Computed values

Within PBEsol ΔSCF on r²SCAN+rVV10 geometries, a surface Hf atom (bonded to 3 O and 4 F, and to N of the adsorbate; 1.8 Å below the adsorbate-free surface's top heavy atom) beside intact adsorbed NMe3 on fluorinated (1̄11) facet of m-HfO₂ (θ_F = 18.3 nm⁻²) (θ = 0.76 nm⁻²) (remark: its lab check passed, but had no case like this; the surface is metastable, as it has a lower form; its calibration, in a metal, may not carry over; a bond of the surface opens; less sure for a transition metal in a compound) is found to have a Hf 4f7/2 core-level binding energy (CLBE, from the surface's pre-adsorption vacuum level, aligned to one measured peak) of 24.33 eV.